First-principles data

Within r²SCAN+rVV10, a Ca4 S3 Te1(11-20) slab in R3m is found to have an ionization potential of 5.08 eV. 1:2 ordered perovskite barium cobalt tantalate was studied in Boltzmann equation in the hybrid HSE06 (remark: without scattering by spins), where its highest-to-lowest directional ratio of lattice thermal conductivity κ<sub>l</sub> at 300 K obtained by solving the BTE with HSE06 equals 1.24, its HSE06-BTE phonon thermal conductivity at 300 K, minimised over all directions equals 4.35 W m⁻¹ K⁻¹ and its Tr(κ<sub>ph</sub>)/3 at 300 K at the HSE06 level equals 5.03 W m⁻¹ K⁻¹.